monoclinic ZrO2 (P21/c), Cl on O's site next to N on O's site, charge -1, spin 1/2, on the O site with 4 Zr at a mean 2.21 Å and the O site with 3 Zr at a mean 2.09 Å, about C1 symmetry, nucleus: Zr with 7 O at 2.06 to 2.28 Å, 3.11 Å from the atom with the most spin by DD-PBE0 on HSE06 geometries (remark: hardly checked against measurements for such a metal; much of the isotropic part may be the PAW potential's error; the isotropic part is numerically unsure by about 3 MHz; the orbital term is left out, and may be large; the isotropic part lacks core polarization) → isotropic ⁹¹Zr hyperfine coupling a 31.5 MHz